Computed values

At the RPBE//rev-vdW-DF2 level, the splitting of surface-bound SiCl₄ into adsorbed SiCl₃ and one chlorine adatom on the silicon-terminated (110) face of Mo₃Si precovered with 8.9 oxygen atoms per square nanometer (in-plane cell area 1.35 nm²) (remark: the layer has a lower arrangement that the search missed; the layer rearranges into a higher form than its reference, and a lower one may exist) shows an energy of the transition state relative to the gas-phase reactant of 1.93 eV.

According to HSE, a vacancy of Ca in CaF2 (Fm-3m) (net spin 1 μB at charge +1 and 0 μB at charge 0) (remark: one vibration describes it poorly; from an extrapolated curve; such values missed their lab check) has a Huang Rhys factor (charge +1, from the geometry of charge 0) of 37.